Calculated properties

Calculations on orthorhombic Sc2GaN3 in Cmcm (ordered Cmcm structure with 22% unlike-atom pairs) with DFT-r2SCAN yield a theoretical smallest direct gap of 2.032 eV. With DFT-PBEsol, we obtain for YTi4Mn5 in P4/mmm a theoretical density of 6.579 g cm⁻³, an avg. NN distance r_NN of 2.589 Å, a cell length a of 3.014 Å, a c-axis lattice parameter of 15.42 Å and a mean first-shell distance at the Ti site of 2.679 Å. With DFT-r2SCAN, we obtain for monoclinic AlWO4 in C2/m ((001) biaxial strain, ε = -1.2%) (remark: doubtful) a directionally averaged hole effective mass (harmonic mean) of 4.744 m_e. With HISS, we obtain for MgPb2 in Pnma a theoretical electronic band gap of 0.00 eV. With DFT-HSE06, we obtain for orthorhombic PdCo2SiO4 in Fmm2 ((001) biaxial strain, ε = -1.5%) a total magnetic moment per atom of 0.75 μB/atom. With OFR2, we obtain for trigonal TiZr3As4 in P3m1 (external pressure of 7.5 GPa) an average DOS within approximately ±0.2 eV of the Fermi level of 0.338 states/eV per atom. With DFT-HSE06, we obtain for tetragonal ZrSr2O2Se2 in I4/mmm an incompressibility of 74 GPa. Calculations on tetragonal Np4O4IBr3 in I4mm with rev-vdW-DF2 yield a total magnetic moment per atom of 1.33 μB/atom. With rev-vdW-DF2, we obtain for orthorhombic N in Immm (external pressure of 6 GPa) a conduction-band effective mass of 1.26 m_e. Calculations on tetragonal CuCaAsF in P4/nmm with DFT-HSE06 yield a theoretical electronic band gap of 0.00 eV. Calculations on GeAs4STe6 in P-3m1 with r²SCAN+rVV10 yield an average volume per atom of 26.8 Å3/atom. Calculations on monoclinic Pt5Pd3Cr2 in Pm (treated as non-magnetic) with AM05 (remark: doubtful: it includes the strain energy of another functional's geometry) yield an energy relative to the FM-initialized state of -21.01 meV per Cr atom. Calculations on tetragonal TiFe4Si3 in P4/mmm ((001) biaxial strain, ε = -2%) with TPSS yield an average DOS within approximately ±0.2 eV of the Fermi level of 0.203 states/eV per atom. Calculations on rhombohedral Pb2TiLiO6 in R3 ([1-100] axis strained uniaxially by -1.5%) with DFT-r2SCAN yield an average DOS within approximately ±0.2 eV of the Fermi level of 0.273 states/eV per atom, a total energy per atom referenced to zero strain of 1.458 meV/atom and a stress along the uniaxial loading direction (positive for tension) of -2.275 GPa. With DFT-PBEsol, we obtain for HfInS2 in R-3m an average DOS within approximately ±0.2 eV of the Fermi level of 0.398 states/eV per atom and an avg. Fermi velocity v_F of 6.229 10⁵ m/s. With DFT-PBEsol, we obtain for IrAlO4 in I41md (at 10 GPa) a RI at 589 nm of 2.256. With optB88-vdW, we obtain for LuCoGa5 in P4/mmm (remark: doubtful: it includes the strain energy of another functional's geometry) a ΔE_f of -0.38 eV per atom. With DFT-r2SCAN, we obtain for rhombohedral Ga2MnSr2O6 in R-3m (external pressure of 5 GPa) a cell length a of 5.672 Å, a c-axis lattice parameter of 15.93 Å, a theoretical density of 5.228 g cm⁻³, an avg. NN distance r_NN of 1.986 Å and a ⟨d_NN⟩ (Sr site, 9-fold coordination) of 2.843 Å. With r²SCAN+rVV10, we obtain for monoclinic As4Se2S3 in C2/c ([100] axis strained uniaxially by -3.6%) a strong-absorption edge at α = 10 × 10⁴ cm⁻¹ of 1.852 eV, a power reflection coefficient at 589 nm of 36.46 %, a RI at 589 nm of 3.805, a RI at 193 nm of 1.953 and an imaginary refractive index (193 nm) of 1.827. Calculations on trigonal NiLaO6Br in P312 with DFT-HSE06 (remark: not the ground state; doubtful: two programs disagree under PBEsol) yield a polycrystalline shear modulus in the Voigt-Reuss-Hill approximation of 56.98 GPa, a VRH-averaged elastic modulus E of 150.6 GPa, an elastic tensor component C11 of 238.5 GPa, an elastic tensor component C12 of 119.2 GPa, an elastic tensor component C13 of 90.82 GPa and a highest spin moment of any atom of 1.728 μ_B. Calculations on cubic Cu2KRbH4 in F-43m with DFT-PBEsol yield a ΔE_f of -0.12 eV per atom. Calculations on PtAgRu6 in P4/mmm with BEEF-vdW yield an average DOS within approximately ±0.2 eV of the Fermi level of 1.423 states/eV per atom. Calculations on triclinic NiGeO2 in P1 (external pressure of 2 GPa) with DFT-PBEsol yield an average volume per atom of 10.5 Å3/atom. With DFT (LDA), we obtain for AgCu7 in Fm-3m an average volume per atom of 11.7 Å3/atom.